Within r2SCAN meta-GGA, LaYScMg [F-43m, #216] is found to have an unscreened Drude plasma energy of 2.71 eV, a lowest plasmon energy ħω_pl of 11.43 eV, a −ε′/ε″ (633 nm) of 0.19, a solar-weighted absorptance of an optically thick sample of 40 %, a VLT (10 nm film) of 26 % and a ⟨ε2^inter⟩ (800–2500 nm) of 36. Zr3CoAl3Si2 [P-62m] was studied in r2SCAN meta-GGA, where its unscreened Drude plasma energy equals 2.85 eV, its minimum unscreened plasma energy over polarizations equals 2.70 eV, its lowest plasmon energy ħω_pl equals 17.38 eV, its solar-weighted absorptance of an optically thick sample equals 47 %, its VLT (10 nm film) equals 21 % and its energy width ΔE of the hyperbolic window equals 0.00 eV. Y2RuAg [P4/mmm, #123] was studied in r2SCAN meta-GGA, where its unscreened Drude plasma energy equals 5.27 eV, its lowest plasmon energy ħω_pl equals 11.56 eV, its −ε′/ε″ (633 nm) equals 0.20, its solar-weighted absorptance of an optically thick sample equals 41 %, its VLT (10 nm film) equals 33 % and its energy width ΔE of the hyperbolic window equals 0.00 eV. Within r2SCAN meta-GGA, Zr4InC2 [R-3m] is found to have an unscreened Drude plasma energy of 3.54 eV, a minimum unscreened plasma energy over polarizations of 1.84 eV, a lowest plasmon energy ħω_pl of 15.89 eV, a solar-weighted absorptance of an optically thick sample of 49 %, a VLT (10 nm film) of 30 % and an energy width ΔE of the hyperbolic window of 0.00 eV. Within r2SCAN meta-GGA, Ta8Rh [I4/mmm, #139] is found to have an unscreened Drude plasma energy of 5.13 eV, a minimum unscreened plasma energy over polarizations of 4.26 eV, a lowest plasmon energy ħω_pl of 22.25 eV, a −ε′/ε″ (633 nm) of 0.36, a solar-weighted absorptance of an optically thick sample of 34 % and a VLT (10 nm film) of 21 %. CoPtCu [P4/nmm, #129] was studied in r2SCAN meta-GGA, where its unscreened Drude plasma energy equals 6.58 eV, its minimum unscreened plasma energy over polarizations equals 5.78 eV, its −ε′/ε″ (633 nm) equals 0.55, its solar-weighted absorptance of an optically thick sample equals 29 %, its VLT (10 nm film) equals 19 % and its energy width ΔE of the hyperbolic window equals 0.00 eV. Within r2SCAN meta-GGA, ZrTaAg [P4/nmm, #129] is found to have an unscreened Drude plasma energy of 4.64 eV, a minimum unscreened plasma energy over polarizations of 3.82 eV, a lowest plasmon energy ħω_pl of 12.81 eV, a solar-weighted absorptance of an optically thick sample of 42 %, a VLT (10 nm film) of 17 % and an energy width ΔE of the hyperbolic window of 0.00 eV. TbMgSn [I4/mmm, #139] was studied in r2SCAN meta-GGA, where its unscreened Drude plasma energy equals 3.16 eV, its minimum unscreened plasma energy over polarizations equals 2.13 eV, its lowest plasmon energy ħω_pl equals 13.59 eV, its solar-weighted absorptance of an optically thick sample equals 51 %, its VLT (10 nm film) equals 29 % and its energy width ΔE of the hyperbolic window equals 0.00 eV. Within r2SCAN meta-GGA, Y2RuB6 [Pbam, #55] is found to have an unscreened Drude plasma energy of 1.60 eV, a minimum unscreened plasma energy over polarizations of 1.23 eV, a lowest plasmon energy ħω_pl of 19.87 eV, a solar-weighted absorptance of an optically thick sample of 54 %, a VLT (10 nm film) of 23 % and an energy width ΔE of the hyperbolic window of 0.00 eV. Nb12MoIn3 [Pmmm, #47] was studied in r2SCAN meta-GGA, where its unscreened Drude plasma energy equals 2.88 eV, its minimum unscreened plasma energy over polarizations equals 2.73 eV, its lowest plasmon energy ħω_pl equals 19.65 eV, its −ε′/ε″ (633 nm) equals 0.23, its solar-weighted absorptance of an optically thick sample equals 34 % and its VLT (10 nm film) equals 18 %. La2Pt4Si3Sb [P-4m2] was studied in r2SCAN meta-GGA, where its unscreened Drude plasma energy equals 4.40 eV, its minimum unscreened plasma energy over polarizations equals 3.01 eV, its lowest plasmon energy ħω_pl equals 15.88 eV, its −ε′/ε″ (633 nm) equals 0.02, its solar-weighted absorptance of an optically thick sample equals 44 % and its VLT (10 nm film) equals 32 %. Within r2SCAN meta-GGA, Tb2ReC2 [Pnma, #62] is found to have an unscreened Drude plasma energy of 2.50 eV, a minimum unscreened plasma energy over polarizations of 2.17 eV, a lowest plasmon energy ħω_pl of 17.07 eV, a solar-weighted absorptance of an optically thick sample of 54 %, a VLT (10 nm film) of 33 % and an energy width ΔE of the hyperbolic window of 0.00 eV. YMgAg2 [Fm-3m] was studied in r2SCAN meta-GGA, where its unscreened Drude plasma energy equals 5.40 eV, its lowest plasmon energy ħω_pl equals 11.61 eV, its −ε′/ε″ (633 nm) equals 1.5, its solar-weighted absorptance of an optically thick sample equals 31 %, its VLT (10 nm film) equals 57 % and its ⟨ε2^inter⟩ (800–2500 nm) equals 25. Within r2SCAN meta-GGA, Y3SiS2 [Immm, #71] is found to have an unscreened Drude plasma energy of 4.15 eV, a minimum unscreened plasma energy over polarizations of 3.98 eV, a lowest plasmon energy ħω_pl of 16.79 eV, a solar-weighted absorptance of an optically thick sample of 60 %, a VLT (10 nm film) of 49 % and an energy width ΔE of the hyperbolic window of 0.00 eV. Within r2SCAN meta-GGA, Pt7Sb [Fm-3m, #225] is found to have an unscreened Drude plasma energy of 3.76 eV, a lowest plasmon energy ħω_pl of 23.87 eV, a −ε′/ε″ (633 nm) of 0.14, a solar-weighted absorptance of an optically thick sample of 32 %, a VLT (10 nm film) of 18 % and a ⟨ε2^inter⟩ (800–2500 nm) of 75. YMgRu [P-62m, #189] was studied in r2SCAN meta-GGA, where its unscreened Drude plasma energy equals 2.84 eV, its minimum unscreened plasma energy over polarizations equals 2.70 eV, its lowest plasmon energy ħω_pl equals 8.91 eV, its −ε′/ε″ (633 nm) equals 0.15, its solar-weighted absorptance of an optically thick sample equals 36 % and its VLT (10 nm film) equals 18 %. HfIrZn [Cmcm, #63] was studied in r2SCAN meta-GGA, where its unscreened Drude plasma energy equals 5.12 eV, its minimum unscreened plasma energy over polarizations equals 3.56 eV, its lowest plasmon energy ħω_pl equals 14.19 eV, its solar-weighted absorptance of an optically thick sample equals 47 %, its VLT (10 nm film) equals 34 % and its energy width ΔE of the hyperbolic window equals 0.00 eV. Within r2SCAN meta-GGA, NbPd6Au [P4/mmm] is found to have an unscreened Drude plasma energy of 4.41 eV, a minimum unscreened plasma energy over polarizations of 3.25 eV, a lowest plasmon energy ħω_pl of 21.59 eV, a −ε′/ε″ (633 nm) of 0.16, a solar-weighted absorptance of an optically thick sample of 37 % and a VLT (10 nm film) of 11 %. Within r2SCAN meta-GGA, BaCu6Ge2 [P4/mmm] is found to have an unscreened Drude plasma energy of 5.15 eV, a minimum unscreened plasma energy over polarizations of 3.34 eV, a lowest plasmon energy ħω_pl of 12.44 eV, a −ε′/ε″ (633 nm) of 0.62, a solar-weighted absorptance of an optically thick sample of 34 % and a VLT (10 nm film) of 34 %. Within r2SCAN+rVV10, Nb2NiSe4S2 [C2/m, #12] is found to have an unscreened Drude plasma energy of 1.95 eV, a minimum unscreened plasma energy over polarizations of 0.30 eV, a lowest plasmon energy ħω_pl of 20.62 eV, a solar-weighted absorptance of an optically thick sample of 64 %, a VLT (10 nm film) of 37 % and an energy width ΔE of the hyperbolic window of 0.25 eV. Y5Rh4Ga [P4/mmm, #123] was studied in r2SCAN meta-GGA, where its unscreened Drude plasma energy equals 3.98 eV, its lowest plasmon energy ħω_pl equals 11.55 eV, its −ε′/ε″ (633 nm) equals 0.36, its solar-weighted absorptance of an optically thick sample equals 41 %, its VLT (10 nm film) equals 40 % and its energy width ΔE of the hyperbolic window equals 0.00 eV. Within r2SCAN meta-GGA, La3AuAl3 [C2/m, #12] is found to have an unscreened Drude plasma energy of 1.98 eV, a minimum unscreened plasma energy over polarizations of 1.73 eV, a lowest plasmon energy ħω_pl of 12.13 eV, a −ε′/ε″ (633 nm) of 0.04, a solar-weighted absorptance of an optically thick sample of 43 % and a VLT (10 nm film) of 23 %. Within r2SCAN meta-GGA, Hf3Fe2In [P4/mmm] is found to have an unscreened Drude plasma energy of 3.82 eV, a minimum unscreened plasma energy over polarizations of 3.23 eV, a lowest plasmon energy ħω_pl of 14.86 eV, a solar-weighted absorptance of an optically thick sample of 47 %, a VLT (10 nm film) of 20 % and an energy width ΔE of the hyperbolic window of 0.00 eV. Sr3LaMg8 [R3m, #160] was studied in r2SCAN meta-GGA, where its unscreened Drude plasma energy equals 3.02 eV, its minimum unscreened plasma energy over polarizations equals 2.89 eV, its lowest plasmon energy ħω_pl equals 9.78 eV, its −ε′/ε″ (633 nm) equals 1.5, its solar-weighted absorptance of an optically thick sample equals 27 % and its VLT (10 nm film) equals 47 %.